Relaxed structures from a DFT study of a Si vacancy near the interface of SiO2 on the polar faces of 4H-SiC (model 3)

They can include metastable forms and reference structures, such as a clean host or a free molecule. Learned potentials proposed many of the starting structures, and made any amorphous part.

A periodic cell (C91H8O62Si118, charge -1, net moment 3 μB), relaxed in r2SCAN:
279
Lattice="11.0972 0 0 -0.4268 11.089 0 -0.2774 0.1456 26.3739" pbc="T T T"
C 4.123 4.498 0.594
C 3.274 7.487 0.58
C 0.036 0.055 0.732
C 8.03 0.791 0.659
C 5.028 1.527 0.685
C 1.958 2.187 0.737
C 10.128 3.014 0.714
C 7.134 3.766 0.666
C 1.153 5.223 0.73
C 6.312 6.711 0.745
C 5.509 9.647 0.663
C 9.297 5.968 0.779
C 0.332 8.175 0.777
C 8.509 8.987 0.807
C 2.414 10.412 0.825
Si 3.715 2.753 1.225
Si 9.77 1.266 1.265
Si 6.736 2.029 1.301
Si 0.725 3.5 1.324
Si 8.849 4.244 1.312
Si 5.85 4.984 1.296
Si 2.864 5.74 1.257
Si 8.029 7.206 1.331
Si 5.013 7.943 1.293
Si 4.188 10.886 1.271
Si -0.105 6.458 1.358
Si 2.027 8.66 1.365
Si 10.228 9.448 1.396
Si 7.173 10.187 1.361
Si 1.624 0.546 1.606
C 9.728 1.278 3.187
C 6.726 2.022 3.187
C 3.721 2.761 3.15
C 0.746 3.499 3.214
C 8.855 4.237 3.202
C 5.859 4.982 3.181
C 2.884 5.731 3.163
C -0.098 6.461 3.237
C 8.016 7.219 3.213
C 5.009 7.942 3.184
C 2.038 8.668 3.247
C 7.164 10.166 3.229
C 4.168 10.889 3.183
C 10.175 9.428 3.269
C 1.613 0.545 3.393
Si 6.299 0.3 3.843
Si 8.438 2.511 3.831
Si 5.436 3.257 3.811
Si 2.458 4.002 3.819
Si 7.578 5.477 3.828
Si 4.583 6.216 3.823
Si 6.724 8.434 3.84
Si 3.342 1.047 3.875
Si 0.31 1.794 3.898
Si 10.565 4.737 3.853
Si 1.61 6.945 3.863
Si 9.725 7.698 3.87
Si 3.742 9.17 3.853
Si 0.766 9.889 3.936
Si 8.878 10.655 3.867
C 6.299 0.295 5.733
C 8.436 2.513 5.727
C 5.442 3.256 5.706
C 2.463 4 5.717
C 10.574 4.74 5.742
C 7.582 5.477 5.718
C 4.588 6.217 5.714
C 1.612 6.951 5.75
C 6.724 8.429 5.728
C 3.74 9.174 5.743
C 3.328 1.041 5.756
C 0.32 1.787 5.773
C 9.72 7.697 5.756
C 0.758 9.903 5.803
C 8.868 10.65 5.755
Si 5.87 4.986 6.341
Si 1.61 0.553 6.404
Si 9.713 1.287 6.384
Si 6.722 2.024 6.35
Si 3.739 2.77 6.36
Si 0.76 3.513 6.382
Si 8.867 4.245 6.357
Si 2.889 5.721 6.372
Si -0.095 6.468 6.385
Si 8.009 7.201 6.365
Si 5.017 7.936 6.365
Si 2.038 8.671 6.403
Si 10.143 9.416 6.41
Si 7.155 10.149 6.369
Si 4.17 10.893 6.383
C 6.718 2.022 8.229
C 3.729 2.765 8.228
C 8.877 4.25 8.235
C 5.871 4.988 8.213
C 8.015 7.204 8.245
C 5.015 7.933 8.24
C 1.605 0.554 8.294
C 9.716 1.284 8.256
C 0.766 3.511 8.259
C 2.886 5.723 8.261
C -0.089 6.48 8.263
C 2.029 8.676 8.278
C 10.144 9.421 8.296
C 7.155 10.142 8.252
C 4.16 10.889 8.262
Si 7.158 3.758 8.839
Si 10.988 0.059 8.931
Si 8.006 0.785 8.862
Si 4.996 1.538 8.878
Si 2.042 2.287 8.921
Si 10.156 3.009 8.884
Si 4.159 4.483 8.877
Si 1.185 5.24 8.92
Si 9.306 5.983 8.886
Si 6.305 6.711 8.864
Si 3.306 7.441 8.919
Si 0.332 8.194 8.944
Si 8.441 8.916 8.919
Si 5.441 9.652 8.888
Si 2.454 10.396 8.923
C 7.999 0.774 10.73
C 7.18 3.759 10.7
C 4.268 4.368 10.699
C 6.318 6.717 10.741
C 10.977 0.067 10.84
C 4.985 1.526 10.762
C 2.041 2.287 10.832
C 10.158 2.99 10.764
C 1.035 5.21 10.756
C 9.314 5.994 10.77
C 3.331 7.595 10.755
C 8.45 8.91 10.831
C 5.449 9.652 10.772
C 2.441 10.409 10.818
C 0.328 8.218 10.864
Si 6.714 2.029 11.279
Si 8.894 4.253 11.316
Si 5.868 4.992 11.307
Si 1.6 0.563 11.444
Si 9.662 1.297 11.422
Si 0.765 3.531 11.438
Si 8.016 7.162 11.436
Si 5.014 7.905 11.396
Si 7.151 10.146 11.384
Si 4.162 10.883 11.395
Si 3.742 2.799 11.486
Si -0.066 6.488 11.475
Si 2.042 8.676 11.503
Si 10.143 9.44 11.513
C 6.708 2.003 13.09
C 8.905 4.264 13.144
C 5.84 4.985 13.119
C 1.595 0.587 13.331
C 9.603 1.305 13.342
C 0.715 3.522 13.328
C 5.017 7.881 13.27
C 7.132 10.121 13.258
C 4.178 10.882 13.285
C -0.075 6.497 13.388
C 8.01 7.117 13.367
C 2.07 8.712 13.446
C 3.778 2.784 13.479
C 10.141 9.464 13.479
Si 6.312 0.341 13.765
Si 0.227 1.794 13.849
Si 6.727 8.365 13.844
Si 3.348 1.024 13.933
Si 8.277 2.66 13.856
Si 5.635 3.303 13.889
Si 10.519 4.769 13.896
Si 7.52 5.269 13.881
C 2.854 5.675 13.896
Si 4.635 6.14 13.895
Si 9.698 7.686 14.016
Si 3.843 9.155 13.968
Si 8.769 10.672 13.994
Si 2.378 3.9 14.146
Si 1.604 7.01 14.114
Si 0.794 9.986 14.067
C 7.159 3.729 15.109
O 6.428 0.569 15.386
O 0.037 1.804 15.463
O 10.259 4.848 15.54
O 5.1 6.001 15.488
H 9.671 7.658 15.499
O 6.716 8.331 15.475
O 3.388 0.833 15.564
O 4.208 9.132 15.612
O 8.448 10.708 15.635
O 0.985 10.222 15.719
O 2.011 3.518 15.761
O 1.514 7.322 15.757
H 7.165 3.73 16.194
Si 7.098 11.13 16.446
Si 5.55 8.782 16.502
Si 2.369 0.129 16.602
Si 0.938 2.559 16.562
Si 4.77 6.102 17.049
Si 10.538 4.847 17.127
Si 1.825 6.758 17.233
O 3.203 5.948 17.308
O 6.283 9.996 17.297
O 1.621 1.354 17.385
O 7.896 1.231 17.463
O -0.095 3.347 17.533
O 5.247 7.579 17.545
O 0.679 5.727 17.608
O 2.719 10.495 17.814
O 5.487 4.907 17.852
O 9.345 5.509 18.016
O 1.834 7.796 18.48
Si 7.59 1.681 18.959
O 7.021 3.192 19.027
Si 5.708 4.113 19.23
Si 9.623 6.257 19.447
O 10.498 7.64 19.449
Si 2.577 10.514 19.423
O 4.453 3.17 19.638
O 6.524 0.687 19.692
Si 0.904 8.201 19.747
O 8.984 1.623 19.788
O 3.832 9.607 19.928
O 1.155 9.813 19.85
O 8.165 6.649 20.009
O 3.064 0.923 20.062
O 5.968 5.2 20.399
O 10.408 5.156 20.364
O 5.88 7.861 20.522
Si 3.839 2.167 20.763
Si 6.769 6.543 20.803
Si 4.775 8.924 21.046
O 1.332 7.621 21.21
Si 6.274 0.594 21.302
Si 9.042 1.691 21.393
O 5.019 1.534 21.68
O 2.912 3.034 21.759
Si 10.351 4.486 21.83
O 5.58 10.152 21.756
O 9.399 3.185 21.855
O 10.123 0.658 21.995
O 7.598 1.225 21.991
O 2.784 5.689 22.095
O 3.809 8.116 22.051
Si 2.462 7.266 22.313
O 7.121 6.404 22.383
O 0.689 4.125 22.451
Si 2.292 4.242 22.628
O 9.656 5.568 22.788
O 8.742 9.635 23.247
Si 8.266 6.003 23.439
Si 9.501 11.058 23.437
O 2.012 7.59 23.872
O -0.125 11.022 24.102
O 2.71 4.182 24.208
O 8.675 7.283 24.318
Si 8.059 8.745 24.417
O 9.029 0.834 24.454
O 7.776 4.909 24.493
O 6.452 8.619 24.509
O 5.284 4.137 24.596
O 7.141 2.431 24.653
O 4.08 6.406 24.747
O 3.963 9.11 24.676
O 5.961 11.104 24.654
Si 3.921 4.823 25.105
Si 3.172 7.731 25.054
Si 7.593 0.993 25.183
Si 6.761 3.878 25.191
Si 5.387 9.675 25.185
Si 0.822 0.393 25.554
O 1.363 1.968 25.687
O 8.536 9.452 25.781
O 1.746 10.549 25.772
H 4.759 1.656 25.96
H 9.884 3.183 25.989
H 0.822 5.364 26.004
H 6.052 6.855 26.024
H 9.058 6.127 26.065
H 0.054 8.332 26.053

A periodic cell (C91H8O62Si118, net moment 4 μB), relaxed in r2SCAN:
279
Lattice="11.0972 0 0 -0.4268 11.089 0 -0.2774 0.1456 26.3739" pbc="T T T"
C 4.125 4.498 0.592
C 3.276 7.487 0.582
C 0.038 0.055 0.73
C 8.032 0.79 0.656
C 5.03 1.528 0.683
C 1.96 2.187 0.734
C 10.13 3.014 0.712
C 7.136 3.766 0.663
C 1.156 5.224 0.728
C 6.313 6.711 0.744
C 5.51 9.647 0.662
C 9.299 5.968 0.778
C 0.334 8.175 0.775
C 8.51 8.987 0.805
C 2.416 10.412 0.824
Si 3.716 2.754 1.219
Si 9.772 1.266 1.258
Si 6.738 2.029 1.295
Si 0.727 3.5 1.319
Si 8.85 4.244 1.306
Si 5.852 4.984 1.29
Si 2.867 5.74 1.252
Si 8.031 7.207 1.325
Si 5.015 7.943 1.288
Si 4.19 10.886 1.265
Si -0.103 6.458 1.353
Si 2.029 8.66 1.361
Si 10.23 9.449 1.389
Si 7.174 10.187 1.356
Si 1.625 0.547 1.602
C 3.723 2.762 3.149
C 9.73 1.278 3.184
C 6.728 2.023 3.184
C 0.748 3.5 3.213
C 8.856 4.237 3.2
C 5.861 4.982 3.18
C 2.886 5.731 3.163
C -0.096 6.461 3.236
C 8.018 7.219 3.211
C 5.011 7.942 3.185
C 2.039 8.668 3.247
C 7.165 10.166 3.227
C 4.17 10.889 3.182
C 10.177 9.428 3.267
C 1.614 0.545 3.391
Si 6.301 0.3 3.836
Si 8.44 2.511 3.824
Si 5.438 3.256 3.804
Si 2.459 4.003 3.813
Si 10.566 4.737 3.845
Si 7.58 5.477 3.82
Si 4.584 6.216 3.817
Si 6.726 8.434 3.833
Si 3.744 9.171 3.846
Si 3.344 1.047 3.868
Si 0.311 1.794 3.89
Si 1.612 6.944 3.857
Si 9.726 7.699 3.863
Si 0.766 9.889 3.929
Si 8.88 10.655 3.859
C 6.301 0.296 5.731
C 8.437 2.514 5.725
C 5.444 3.256 5.704
C 2.464 4.001 5.719
C 10.575 4.74 5.74
C 7.584 5.478 5.716
C 4.588 6.217 5.716
C 6.726 8.43 5.726
C 3.741 9.174 5.741
C 3.329 1.041 5.754
C 0.321 1.787 5.77
C 1.614 6.951 5.752
C 9.72 7.699 5.753
C 0.758 9.905 5.801
C 8.869 10.65 5.753
Si 6.723 2.024 6.342
Si 3.741 2.768 6.35
Si 8.868 4.245 6.348
Si 5.874 4.985 6.33
Si 1.611 0.554 6.395
Si 9.714 1.287 6.376
Si 0.759 3.511 6.37
Si 2.89 5.721 6.367
Si -0.096 6.468 6.373
Si 8.011 7.202 6.356
Si 5.02 7.939 6.353
Si 2.038 8.674 6.392
Si 10.143 9.417 6.402
Si 7.157 10.15 6.361
Si 4.171 10.894 6.375
C 6.719 2.021 8.228
C 3.73 2.762 8.225
C 8.878 4.25 8.233
C 5.875 4.988 8.21
C 8.015 7.204 8.243
C 5.019 7.936 8.236
C 1.605 0.556 8.293
C 9.717 1.283 8.254
C 0.764 3.508 8.255
C 2.886 5.724 8.278
C -0.092 6.482 8.259
C 2.028 8.682 8.274
C 10.144 9.421 8.295
C 7.157 10.143 8.25
C 4.161 10.89 8.261
Si 7.162 3.756 8.831
Si 10.988 0.059 8.926
Si 8.007 0.785 8.856
Si 4.999 1.537 8.87
Si 2.041 2.286 8.913
Si 10.154 3.007 8.875
Si 4.168 4.476 8.853
Si 1.172 5.236 8.894
Si 9.303 5.983 8.877
Si 6.308 6.712 8.855
Si 3.311 7.456 8.893
Si 0.331 8.197 8.935
Si 8.442 8.917 8.913
Si 5.445 9.657 8.88
Si 2.454 10.401 8.915
C 7.998 0.774 10.729
C 7.185 3.754 10.698
C 4.308 4.327 10.682
C 0.98 5.193 10.738
C 6.317 6.715 10.739
C 3.347 7.652 10.737
C 10.977 0.067 10.839
C 4.988 1.526 10.761
C 2.041 2.288 10.832
C 10.153 2.988 10.762
C 9.311 5.992 10.768
C 8.45 8.909 10.831
C 5.449 9.658 10.77
C 2.443 10.415 10.818
C 0.329 8.219 10.864
Si 6.718 2.026 11.281
Si 8.895 4.251 11.318
Si 5.894 4.989 11.309
Si 1.595 0.562 11.447
Si 9.66 1.293 11.423
Si 0.753 3.509 11.444
Si 8.017 7.166 11.437
Si 5.037 7.915 11.402
Si 7.155 10.147 11.386
Si 4.163 10.884 11.399
Si 3.74 2.775 11.496
Si -0.086 6.502 11.482
Si 2.029 8.697 11.512
Si 10.14 9.443 11.514
C 6.707 2.005 13.091
C 8.906 4.265 13.145
C 5.833 4.985 13.122
C 1.593 0.587 13.333
C 9.602 1.307 13.342
C 0.72 3.526 13.335
C 5.017 7.88 13.275
C 7.131 10.122 13.26
C 4.177 10.883 13.289
C -0.072 6.497 13.393
C 8.01 7.117 13.368
C 3.775 2.785 13.49
C 2.069 8.711 13.453
C 10.138 9.465 13.48
Si 6.313 0.342 13.772
Si 3.344 1.018 13.944
Si 0.224 1.791 13.856
Si 8.277 2.66 13.859
Si 5.637 3.3 13.897
Si 10.516 4.769 13.908
Si 7.523 5.271 13.887
Si 4.66 6.147 13.92
Si 6.731 8.369 13.853
C 2.854 5.675 13.968
Si 9.695 7.691 14.023
Si 3.844 9.159 13.977
Si 8.766 10.674 14.001
Si 1.584 7.03 14.148
Si 0.787 9.99 14.075
Si 2.371 3.873 14.186
C 7.159 3.732 15.11
O 6.43 0.574 15.389
O 0.027 1.805 15.466
O 10.256 4.849 15.546
O 5.1 5.997 15.503
H 9.669 7.658 15.504
O 6.712 8.326 15.48
O 3.378 0.829 15.572
O 4.209 9.132 15.615
O 8.445 10.71 15.637
O 0.98 10.22 15.72
O 2.003 3.504 15.784
O 1.511 7.329 15.778
H 7.16 3.735 16.195
Si 5.551 8.786 16.513
Si 7.099 11.139 16.456
Si 2.363 0.122 16.616
Si 0.918 2.547 16.584
Si 10.526 4.846 17.14
Si 4.772 6.103 17.073
O 3.202 5.946 17.299
Si 1.822 6.753 17.259
O 6.284 10.001 17.298
O 1.603 1.341 17.394
O 7.897 1.241 17.465
O -0.12 3.34 17.539
O 0.684 5.708 17.604
O 5.243 7.584 17.551
O 2.714 10.485 17.819
O 5.489 4.908 17.864
O 9.339 5.522 18.016
O 1.833 7.785 18.501
Si 7.594 1.684 18.968
O 7.026 3.195 19.028
Si 5.71 4.109 19.245
O 10.493 7.642 19.45
Si 2.577 10.511 19.434
Si 9.615 6.261 19.458
O 4.455 3.164 19.637
O 6.527 0.687 19.692
O 8.989 1.624 19.788
Si 0.895 8.201 19.765
O 3.834 9.606 19.929
O 1.153 9.812 19.855
O 8.158 6.649 20.017
O 3.062 0.924 20.059
O 5.966 5.195 20.413
O 10.406 5.152 20.357
O 5.869 7.855 20.527
Si 3.838 2.165 20.767
Si 6.763 6.542 20.817
Si 4.771 8.923 21.054
O 1.318 7.619 21.225
Si 6.276 0.593 21.304
Si 9.046 1.692 21.396
O 5.019 1.53 21.68
O 2.912 3.035 21.758
Si 10.352 4.487 21.829
O 5.583 10.15 21.758
O 9.401 3.187 21.856
O 10.126 0.657 21.994
O 7.6 1.226 21.99
O 2.785 5.692 22.096
O 3.797 8.124 22.056
Si 2.456 7.266 22.321
O 0.69 4.13 22.45
O 7.116 6.407 22.394
Si 2.292 4.243 22.628
O 9.655 5.577 22.776
O 8.743 9.633 23.246
Si 8.27 6.004 23.441
Si 9.503 11.055 23.435
O 2.008 7.588 23.881
O -0.123 11.018 24.101
O 2.712 4.183 24.208
O 8.678 7.281 24.325
Si 8.061 8.743 24.415
O 9.033 0.833 24.453
O 7.79 4.902 24.492
O 6.454 8.615 24.511
O 5.29 4.144 24.593
O 7.138 2.428 24.652
O 4.082 6.408 24.749
O 3.962 9.111 24.678
O 5.963 11.101 24.651
Si 3.924 4.825 25.099
Si 3.172 7.732 25.054
Si 7.595 0.991 25.178
Si 6.765 3.878 25.186
Si 5.388 9.674 25.181
Si 0.825 0.392 25.549
O 1.365 1.967 25.687
O 8.537 9.453 25.78
O 1.748 10.547 25.773
H 4.76 1.657 25.957
H 9.886 3.184 25.987
H 0.825 5.364 26.003
H 6.052 6.855 26.022
H 9.06 6.128 26.064
H 0.057 8.332 26.051

A periodic cell (C91H8O62Si118, charge +2), relaxed in r2SCAN:
279
Lattice="11.0972 0 0 -0.4268 11.089 0 -0.2774 0.1456 26.3739" pbc="T T T"
C 4.128 4.514 0.604
C 3.273 7.502 0.58
C 0.04 0.07 0.748
C 8.035 0.805 0.668
C 5.032 1.546 0.698
C 10.133 3.031 0.731
C 7.14 3.782 0.676
C 1.157 5.238 0.745
C 5.508 9.664 0.671
C 1.961 2.202 0.753
C 9.3 5.986 0.791
C 6.315 6.726 0.759
C 0.335 8.19 0.791
C 8.511 8.995 0.816
C 2.417 10.429 0.841
Si 3.718 2.772 1.226
Si 9.774 1.28 1.264
Si 6.742 2.046 1.299
Si 0.729 3.516 1.331
Si 8.851 4.261 1.315
Si 5.853 4.997 1.294
Si 2.87 5.758 1.252
Si 8.032 7.22 1.339
Si 5.012 7.959 1.284
Si 4.192 10.904 1.27
Si -0.102 6.473 1.36
Si 2.032 8.675 1.362
Si 10.23 9.463 1.397
Si 7.176 10.201 1.355
Si 1.625 0.562 1.616
C 9.735 1.294 3.202
C 6.731 2.041 3.199
C 3.725 2.782 3.169
C 0.752 3.518 3.236
C 8.859 4.255 3.221
C 5.863 4.997 3.196
C 2.889 5.75 3.18
C 8.022 7.23 3.236
C 5.015 7.96 3.196
C 7.171 10.18 3.237
C 4.173 10.91 3.198
C -0.092 6.475 3.255
C 2.044 8.684 3.261
C 10.181 9.44 3.286
C 1.618 0.562 3.414
Si 6.307 0.317 3.836
Si 8.444 2.526 3.829
Si 5.441 3.273 3.812
Si 2.463 4.023 3.822
Si 7.578 5.49 3.835
Si 4.589 6.233 3.818
Si 6.731 8.45 3.834
Si 3.748 9.19 3.844
Si 3.348 1.07 3.877
Si 0.315 1.813 3.901
Si 10.569 4.753 3.857
Si 1.615 6.962 3.86
Si 9.733 7.71 3.876
Si 0.772 9.903 3.935
Si 8.886 10.67 3.863
C 6.31 0.313 5.741
C 8.443 2.528 5.741
C 5.445 3.273 5.728
C 7.576 5.488 5.749
C 4.594 6.239 5.733
C 6.737 8.447 5.743
C 3.333 1.071 5.778
C 0.328 1.811 5.795
C 2.468 4.029 5.751
C 10.576 4.755 5.767
C 1.618 6.972 5.772
C 9.732 7.704 5.785
C 3.749 9.197 5.755
C 0.769 9.919 5.824
C 8.882 10.664 5.767
Si 6.731 2.039 6.344
Si 5.029 7.962 6.337
Si 1.616 0.575 6.395
Si 9.72 1.302 6.38
Si 3.746 2.799 6.372
Si 0.763 3.537 6.391
Si 8.865 4.256 6.358
Si 5.861 4.996 6.352
Si 2.898 5.753 6.361
Si -0.083 6.471 6.396
Si 8.017 7.211 6.365
Si 2.053 8.691 6.387
Si 10.152 9.428 6.408
Si 7.17 10.17 6.36
Si 4.18 10.922 6.368
C 6.725 2.036 8.238
C 1.606 0.571 8.301
C 9.727 1.296 8.269
C 3.728 2.805 8.276
C 0.775 3.539 8.303
C 8.87 4.259 8.253
C 5.841 4.998 8.269
C 2.9 5.781 8.301
C -0.062 6.471 8.319
C 8.026 7.208 8.263
C 5.046 7.972 8.252
C 2.049 8.705 8.316
C 10.159 9.425 8.312
C 7.176 10.162 8.259
C 4.17 10.924 8.262
Si 7.147 3.767 8.84
Si 3.353 7.505 8.841
Si 10.992 0.067 8.931
Si 8.018 0.804 8.865
Si 5.009 1.57 8.868
Si 2.038 2.289 8.922
Si 10.15 3.02 8.878
Si 4.112 4.523 8.924
Si 1.233 5.249 8.95
Si 9.314 5.982 8.889
Si 6.319 6.72 8.857
Si 0.339 8.199 8.943
Si 8.453 8.924 8.917
Si 5.465 9.705 8.864
Si 2.467 10.442 8.902
C 8 0.785 10.747
C 7.109 3.778 10.707
C 6.274 6.725 10.735
C 5.439 9.692 10.749
C 4.985 1.581 10.759
C 2.032 2.275 10.841
C 10.143 3.011 10.765
C 9.353 5.976 10.78
C 8.462 8.899 10.838
C 2.466 10.437 10.799
C 3.938 4.61 10.888
C 1.397 5.253 10.925
C 0.383 8.183 10.866
C 10.552 11.146 10.854
Si 6.716 2.036 11.304
Si 8.852 4.253 11.322
Si 5.81 5.008 11.335
Si 5.001 7.975 11.333
Si 0.734 3.471 11.448
Si 8.029 7.157 11.445
Si 7.162 10.146 11.395
Si 4.174 10.93 11.396
Si 1.585 0.557 11.46
Si 9.663 1.291 11.452
Si 3.721 2.762 11.509
Si -0.039 6.459 11.515
Si 2.031 8.784 11.496
Si 10.152 9.432 11.534
C 2.747 5.269 11.606
C 6.7 1.983 13.114
C 8.877 4.236 13.134
C 5.853 4.969 13.132
C 2.84 5.606 13.116
C 4.958 7.856 13.197
C 1.594 0.578 13.341
C 0.681 3.491 13.306
C 7.118 10.086 13.264
C 4.18 10.877 13.269
C 9.596 1.28 13.386
C -0.085 6.46 13.415
C 8.01 7.095 13.357
C 2.078 8.702 13.381
C 3.784 2.761 13.451
C 10.149 9.441 13.489
Si 6.313 0.317 13.794
Si 4.578 6.091 13.769
Si 6.702 8.322 13.815
Si 3.355 1.004 13.934
Si 0.215 1.772 13.89
Si 8.263 2.642 13.887
Si 5.641 3.288 13.916
Si 10.47 4.723 13.911
Si 7.523 5.253 13.899
Si 1.652 6.949 13.933
Si 3.833 9.153 13.946
Si 2.364 3.847 14.022
Si 9.691 7.67 14.038
Si 8.756 10.629 14.02
Si 0.793 9.983 14.083
C 7.143 3.725 15.129
O 6.444 0.516 15.406
O 4.607 5.853 15.386
O 6.604 8.147 15.426
O 3.437 0.84 15.547
O 0.095 1.896 15.498
O 10.097 4.711 15.515
O 1.981 7.105 15.534
H 9.661 7.634 15.517
O 2.081 3.647 15.649
O 4.187 9.139 15.562
O 8.433 10.593 15.643
O 1.048 10.219 15.715
H 7.15 3.715 16.214
Si 1.055 2.672 16.548
Si 5.478 8.672 16.476
Si 7.089 11.025 16.48
Si 2.427 0.158 16.616
Si 4.579 5.939 17.012
Si 10.479 4.899 17.084
Si 1.85 6.75 17.135
O 0.435 6.071 17.201
O 1.735 1.451 17.337
O 6.265 9.851 17.259
O 5.08 7.434 17.426
O 7.921 1.105 17.485
O 0.129 3.534 17.542
O 3.058 5.748 17.488
O 5.428 4.773 17.703
O 2.77 10.525 17.811
O 9.318 5.437 18.065
O 1.839 7.843 18.321
O 7.013 3.143 18.906
Si 7.597 1.639 18.961
Si 5.707 4.067 19.143
O 10.553 7.606 19.388
Si 2.615 10.513 19.434
Si 9.65 6.245 19.471
O 4.466 3.151 19.628
O 6.529 0.662 19.699
Si 0.952 8.189 19.665
O 8.989 1.631 19.784
O 1.183 9.801 19.787
O 3.859 9.588 19.919
O 8.215 6.682 20.036
O 3.079 0.917 20.065
O 6.005 5.221 20.228
O 10.466 5.154 20.362
O 5.909 7.86 20.489
Si 3.853 2.163 20.773
Si 6.785 6.531 20.765
Si 4.809 8.913 21.045
O 1.433 7.59 21.099
Si 6.288 0.586 21.317
Si 9.055 1.7 21.395
O 5.033 1.527 21.685
O 2.923 3.027 21.762
O 9.409 3.197 21.839
Si 10.373 4.488 21.835
O 5.601 10.142 21.764
O 10.135 0.67 22.001
O 7.61 1.232 21.99
O 2.812 5.672 22.095
O 3.857 8.095 22.052
O 7.086 6.316 22.347
Si 2.499 7.253 22.276
O 0.701 4.124 22.473
Si 2.305 4.234 22.636
O 9.655 5.582 22.76
O 8.741 9.652 23.257
Si 8.256 5.99 23.41
Si 9.507 11.07 23.441
O 2.024 7.6 23.829
O -0.12 11.033 24.114
O 2.721 4.181 24.219
O 8.644 7.283 24.28
Si 8.056 8.75 24.413
O 9.04 0.844 24.47
O 7.806 4.908 24.5
O 6.449 8.632 24.525
O 5.298 4.163 24.609
O 7.139 2.441 24.665
O 3.954 9.133 24.681
O 5.962 11.12 24.663
O 4.08 6.421 24.758
Si 3.165 7.747 25.027
Si 3.927 4.837 25.102
Si 7.598 1.004 25.182
Si 6.774 3.894 25.19
Si 5.382 9.691 25.181
Si 0.826 0.409 25.558
O 1.366 1.984 25.71
O 8.554 9.43 25.791
O 1.748 10.564 25.792
H 4.761 1.677 25.971
H 9.89 3.204 26.006
H 0.824 5.375 26.019
H 6.061 6.871 26.037
H 9.054 6.148 26.074
H 0.055 8.346 26.066
